Simulation summary

compound, symmetry, system, functional, remark, result
non-crystalline InGaZnO4, -, "Zn atom (bonded to 4 O; 3.67 Å from the defect) at an O vacancy (charge +2; the missing O was bonded to 1 Ga and 2 Zn; nearest metals Zn at 2.3 Å, Zn at 3.0 Å, Ga at 3.4 Å, Zn at 3.5 Å and Ga at 3.6 Å)", LAK on r2SCAN geometries, "such values missed their lab check; a learned potential made the glass; includes a lasting rearrangement of the glass; the sign means little, as η is near 1", C_Q (e²qQ/h) of ⁶⁷Zn 42.6 MHz
a-InGaZnO (In:Ga:Zn = 5:1:6), -, "O atom (bonded to 3 In; to 4 In without the defect; 3.22 Å from the defect) at an O vacancy holding one H (charge +1; as H on metal; the missing O was bonded to 1 In, 1 Ga and 1 Zn; nearest metals Ga at 1.8 Å, Zn at 2.0 Å, In at 2.5 Å, Zn at 3.3 Å and In at 3.8 Å)", r²SCAN, "not checked against measurements; a learned potential made the glass; without the cell's charged background, about 0.2 eV higher per unit of positive charge; with the core hole its sign may differ", "initial-state O 1s core-level binding energy shift relative to the O average in the defect-free film -0.15 eV; initial-state contribution to the O 1s binding energy shift, referenced to the same atom with no defect present 0.02 eV"
fluorine-terminated TiN(111) with fluorine on every site that the next nitrogen layer would occupy, -, "butanethiol adsorbed, cell footprint 0.93 nm²", transition-state theory on r2SCAN+rVV10, not checked against measurements, log10 of the rate coefficient for molecular desorption in s⁻¹ at 150 °C 12.6
Cl_O in amorphous In-Ga oxide (In:Ga = 2:1), -, "on the site of a host O formerly bound to In (2.08 Å), In (2.14 Å), In (2.15 Å) and In (2.40 Å)", HISS, a learned potential made the glass; not checked against measurements; one site in one model, "O vacancy filling energy relative to ½Cl2 (q = 0 empty, q = +1 filled, EF at the CBM, negative if exothermic) -1.08 eV; O vacancy filling energy relative to ½Cl2 (q = +2 empty, q = +1 filled, EF at the CBM, negative if exothermic) -1.37 eV"
Pd2Al3, "P-3m1, trigonal", "D513 structure, in tension along [0001], other stresses relaxed", GGA-PBEsol, -, true stress σ at a tensile strain of 15% 15.7 GPa; true stress σ at a tensile strain of 17.5% 16.0 GPa; true stress σ at a tensile strain of 20% 15.9 GPa; true stress σ at a tensile strain of 22.5% 15.0 GPa
adsorbed Ta(CH₃O)₄N species on the N-terminated (10-11) facet of ε-phase TaN, -, -, rev-vdW-DF2, -, intra-adsorbate C–H bond length 1.15 Å; intra-adsorbate Ta–N bond length 1.92 Å
antiparallel bilayer of SnSe2 on ZrSe2 midway between AbC AcB and AbC BaC stacking, -, "sites labeled bottom to top, uppercase for anions and lowercase for cations, strained to the same lattice parameter", LDA, not checked against measurements, total energy relative to the AbC AcB stacking 27.27 meV per unit cell; interlayer gap Δz between the interfacial atomic planes 2.975 Å; electrostatic potential of the top vacuum region relative to the bottom one 48.8 mV
a-In-Zn-O (In:Zn = 2:1) containing an H_i defect, -, "structure 4, 168 atoms per cell, EF = EC, μ = ½E(H2)", HSE, "a learned potential made the glass; the activation energy is too high, to judge by measurements", "E_f + Em (lowest formation energy, long-range migration barrier), q = +1 -0.26 eV"
gaseous HfO(OH)2, -, name: dihydroxooxohafnium, binary-encounter-Bethe (BEB) theory on Hartree-Fock orbitals with an ωB97M-V threshold, not checked against measurements; Hartree-Fock's electronic state may differ from DFT's, total ionization cross section at an incident electron energy of 12 eV 0.346 Å²; total ionization cross section at an incident electron energy of 15 eV 1.27 Å²; total ionization cross section at an incident electron energy of 20 eV 3.17 Å²; total ionization cross section at an incident electron energy of 30 eV 5.91 Å²; total ionization cross section at an incident electron energy of 50 eV 8.39 Å²; total ionization cross section at an incident electron energy of 70 eV 9.24 Å²
gaseous Ir(acac)(CO)2⁺, -, "doublet, cation of: (acetylacetonato)dicarbonyliridium", ωB97X-D3(BJ), -, ZPE 3.584 eV
V_O defect in the interface region of a-Al2O3 on a-In3GaZn2O8, -, "6.6 Å into the amorphous In3GaZn2O8 from interface 2, total charge 0, reaction: the O vacancy + H2 → 2 H on its cations", HSE, one path at one site in one model; the H2 is bound to the site; an end point may not be fully relaxed; may include a change elsewhere in the stack; not checked against measurements, "FS energy referenced to the separated reactants, neutral site and gas-phase H2 1.56 eV"
the reaction Ir(MeCp)* + O* → Ir(cyclo[C(CH2)CHCHCHCH])* + OH* on Ir(111), -, -, harmonic transition-state theory on optB88-vdW//rev-vdW-DF2, "the same calculation in rev-vdW-DF2 missed its lab check on barriers; the barrier may be too low, as DFT didn't follow the whole path", "log10 of the forward rate coefficient in s⁻¹ per surface site at 200 °C, for unit coverages of the reactants -0.6; log10 of the forward rate coefficient in s⁻¹ per surface site at 300 °C, for unit coverages of the reactants 1.7; log10 of the forward rate coefficient in s⁻¹ per surface site at 400 °C, for unit coverages of the reactants 3.3; log10 of the reverse rate coefficient in s⁻¹ per surface site at 300 °C, for unit coverages of the reacting species 6.2"
isolated neutral C–Al atom pair, -, "lowest electronic state found, interaction energy divided by the bare nuclear Coulomb repulsion", scalar-relativistic r2SCAN, not checked against measurements, screening function φ(0.7 Å) 0.0507; screening function φ(0.8 Å) 0.0375; screening function φ(0.9 Å) 0.0280; screening function φ(1 Å) 0.0206; screening function φ(1.1 Å) 0.0144; screening function φ(1.2 Å) 0.00942
fluorinated silicate glass (SiOF) containing 7 at.% F (Si36F8O68 cell), -, "reaction Si-O + HCl → Si-Cl + H-O of one molecule with one Si-O bond, bond with min. ETS among those tested", r2SCAN+rVV10, "barely checked against measurements; the glass is a bond-switching model; probably about 0.2 eV too low, to judge by coupled cluster on molecules", activation energy relative to the molecule's lowest-energy state next to the bond 1.30 eV
gaseous SnCl4(PMe3), -, -, PBE0-D3(BJ), -, "shortest Sn-Cl bond in the coordination sphere of the central atom 2.335 Å; longest tin-chlorine distance from centre to ligand 2.368 Å; Sn-P bond distance, center to ligand 2.616 Å; IAO partial charge of the central Sn atom 1.15 e; Bader partial charge on the Sn centre 2.00 e"
pristine CoSi2(111) terminated by a complete Si–Co–Si triple layer, -, "surface Co atom (bonded to 7 Si, and to C of the adsorbate; 0.5 Å below the adsorbate-free surface's top heavy atom) beside intact adsorbed CH2, surface concentration Γ = 0.91 nm⁻²", r2SCAN ΔSCF on r2SCAN+rVV10 geometries, "its lab check passed, but had no case like this", "Co 2p3/2 BE shift from the substrate signal -0.17 eV; Co 2p3/2 core-level shift excluding final-state screening, relative to the same line of the substrate -0.04 eV; screening component of the substrate-referenced cobalt 2p3/2 binding-energy shift -0.13 eV"